Computed values

We ran DFT (r2SCAN) on ScNbO4 [C2/c] and found that its density is 5.094 g/cm³, its mean distance to the nearest neighbour is 1.928 Å, its lattice constant a is 6.864 Å, its lattice constant b is 10.55 Å, its lattice constant c is 4.955 Å and its β of the conventional cell is 132.8 °.

We ran r2SCAN+rVV10 on Ti2Co [I4/mmm] (under 8 GPa) and found that its net moment is 0.2 μB per atom.

When ordered Ba0.5Sr0.5Te [P4/mmm] (under 3 GPa) is calculated with hybrid DFT (HSE06), the theoretical smallest direct gap is 2.202 eV.

When HfN [P63/mmc] (at the lattice parameters of NbN) is calculated with DFT (r2SCAN), the mean distance to the nearest neighbour is 2.210 Å and the mean distance from the Hf site to its 6 nearest neighbours is 2.210 Å.

When Al2BAs3 [I-4m2] (+1.5% biaxial strain in the (001) plane) is calculated with DFT (r2SCAN), the lattice constant a is 3.833 Å, the lattice constant c is 16.41 Å, the density is 3.990 g/cm³, the mean distance to the nearest neighbour is 2.322 Å, the shortest distance from As to its first shell of neighbours is 2.226 Å and the longest distance from As to its first shell of neighbours is 2.430 Å.

We ran DFT (PBEsol) on Li3TaSSe3 [R3m] and found that its elastic constant C33 is 14.89 GPa, its elastic constant C44 is 10.11 GPa, its Poisson's ratio (Hill average) is 0.267, its longitudinal speed of sound in a polycrystal is 2.314 km/s, its transverse speed of sound in a polycrystal is 1.304 km/s and its elastic Debye temperature is 140.2 K.

We ran N12 on Ag2HgZrTe4 [I-42m] (remark: doubtful: the gap is so narrow that the bands may be inverted) and found that its mean electron mass is 0.32 electron masses.

When CoPtMn [Imm2] is calculated with DFT (LDA) (remark: doubtful), the density of states within about 0.2 eV of the Fermi level is 1.235 states/eV per atom, the mean Fermi velocity is 3.012 10⁵ m/s, the spin polarisation near the Fermi level is 33.97 % and the largest spin moment on one atom is 1.772 μB.